Calculated properties

Compound  System  Theory  Remark  Result
a free-standing (010) film of 6 cation layers cut from antipolar orthorhombic (Pbca) ZrO2  indexed on a 10.1 × 5.3 × 5.1 Å cell, at -1.5% biaxial strain, bare  r²SCAN+rVV10  not checked against measurements  effective coordination number in cation layer 1 (counted from the surface, mean of both faces) 5.1; effective coordination number in cation layer 2 (counted from the surface, mean of both faces) 6.8; effective coordination number in cation layer 3 (counted from the surface, mean of both faces) 6.8
OH-terminated amorphous Ta₂O₅ (4.7 OH nm⁻²)  full inhibitor layer of butanethiol (bound by BuSH + OH* → C4H9S* + H2O), 1.27 nm² slab cell, inhibitor loading 3.1 molecules/nm²  r²SCAN+rVV10  one patch of a glass that a learned potential made; the full layer is unfavourable at 200 °C and 100 Pa; the slab has a lower form  mean length of the S-Ta bonds to the surface 2.51 Å; mean Bader charge of a molecule's largest adsorbed fragment -0.47 e; change in the cell's dipole moment from the uninhibited surface (positive if its positive end points outward) -0.20 e Å
α-cristobalite SiO2(101) with 4.9 single silanols per nm²  surface O atom (bonded to Si, and to Al of the adsorbate; 0.3 Å below the adsorbate-free surface's top heavy atom) beside the adsorbed product of the step O-AlMe2* + H → O-AlMe* + CH4 (earlier: AlMe3 monomer binds at O-H and loses Me as CH4), coverage 0.61 per nm²  PBEsol ΔSCF on r²SCAN+rVV10 geometries  its lab check passed, but had no case like this; the product may have lower forms  core-level O 1s binding energy (from the vacuum level of the adsorbate-free surface, calibrated to one measured line) 536.66 eV; core-level O 1s binding-energy shift (relative to the substrate's own line) -1.28 eV
the Σ21 (4-21)[11-2] symmetric tilt grain boundary in CsCl-type RhAl  -  DFT (PBEsol)  not checked against measurements  grain boundary energy 1.650 J/m²
gas-phase reaction Sc(acac)3 → Sc(acac)2(CH3) + CH3C(O)CHCO  acac: acetylacetonate  RPBE//ωB97M-V  the same calculation in ωB97M-V missed its lab check on main-group barriers; a bond opens before this saddle, over an unknown barrier  activation enthalpy at 298 K (one step) 287.4 kJ/mol
GeH4 adsorbed on Ir(111), with a quarter layer of O in fcc hollows (2×2)  coverage 0.98 per nm², intact  r²SCAN+rVV10  at best metastable, as a reacted form is lower in r2SCAN+rVV10  deformation energy of the surface 0.00 eV; deformation energy of the adsorbate 0.00 eV; interaction energy of the deformed adsorbate and surface -0.32 eV; nonlocal dispersion term of the adsorption energy -0.22 eV; zero-point energy change on adsorption 0.01 eV; highest harmonic wavenumber of the adsorbate 2157 cm-1
bond cleavage in the gas-phase Al(NCO) anion yielding neutral Al and the NCO anion  -  ωB97M-V//ωB97X-D3(BJ)  not checked against measurements; more diffuse functions might bind the anion more  dissociation energy at 0 K 1.96 eV
CH₃NHC* on Ni(111)  -  rev-vdW-DF2  -  shortest bond from adsorbate C to surface Ni 1.84 Å; longest C-N bond length within the adsorbate 1.46 Å; N-H bond length within the adsorbate 1.02 Å; C-H bond length within the adsorbate 1.10 Å
β-Si3N4(0001) with 6.0 Si-H and 6.0 NH per nm²  recoil ejection of H from the surface, hydrogen at the very top of the slab, attached through 1 H–Si bond, recoiling perpendicularly outward, 0 K, 1.50 nm² cell  r²SCAN+rVV10 on r²SCAN geometries  not checked against measurements  frozen-atom removal energy (to take neutral H far away with every atom frozen) 4.10 eV
layered hexagonal (held flat) AlN with Sc on 16.7% of the cation sites  clamped to the wurtzite phase's (0001) plane at -1% biaxial strain, one quasi-random Al40Sc8N48 cell  DFT (r2SCAN)  not checked against measurements  lattice constant a 3.152 Å; lattice constant c 4.515 Å
grain boundary diffusion of S along the Σ3(111)[11̄0] symmetric tilt boundary of fcc Cu  -  DFT (r2SCAN)  this method missed its lab check  energy of the substitutional S above the most stable state of S there 0.00 eV; energy of the pair of substitutional S and a vacancy on Cu sites above the most stable state of S there 0.72 eV; energy of the S interstitial or interstitialcy above the most stable state of S there 1.88 eV
ionization of [CoF₃(H₂O)₃] in water to its conjugate base [CoF₃(OH)(H₂O)₂]⁻ and H⁺  -  PBE0-D3(BJ)/SMD//B3LYP-D4 with 12 explicit outer waters  the same calculation in ωB97M-V/SMD missed its lab check; the method's mean absolute error on like measurements is 2.2 log units; a species may have a lower form; a structure keeps a stray imaginary mode  pKa at 25 °C 8.1
a-In–Ga–Zn–O with cation ratio In:Ga:Zn = 3:1:1  O atom (neighbours Ga at 1.89 Å (which has 4 O), In at 2.04 Å (5 O), In at 2.06 Å (3 O); 2.52 Å from the defect) at an O vacancy holding one H (charge 0; as H on metal; the missing O was bonded to 4 In; nearest metals In at 2.1 Å, In at 2.1 Å, In at 2.6 Å, In at 2.6 Å and In at 2.9 Å)  HSE06 on r²SCAN geometries  a learned potential made the glass; it may ionize in a larger cell; this form is never the stable one in HSE06  net s spin on the atom (in its PAW sphere) 0.005 electrons; net p spin on the atom (in its PAW sphere) 0.062 electrons
CH₂CH₂CH₂CHCH ring adsorbed on Ru(101̄5)  -  RPBE//rev-vdW-DF2  the same calculation in rev-vdW-DF2 missed its lab check  adsorption energy (negative if bound) -0.83 eV; formation energy (against CH4(g) and H2(g)) 4.54 eV
gas-phase dissociation Sc(MeCp)⁻ → Sc + MeCp⁻  -  ωB97M-V//ωB97X-D3(BJ)  not checked against measurements  dissociation energy at 0 K 2.37 eV
a-In–Ga–Zn–O with cation ratio In:Ga:Zn = 5:1:3  O atom (bonded to 2 In and 2 Zn; 3.94 Å from the defect) at interstitial H (charge +1; as a hydroxyl; nearest metals Zn at 2.2 Å, Ga at 2.4 Å, In at 2.5 Å, In at 2.8 Å and In at 2.9 Å)  DFT (r2SCAN)  such values missed their lab check; a learned potential made the glass  quadrupole coupling C_Q of ¹⁷O 3.09 MHz; field-gradient asymmetry η 0.55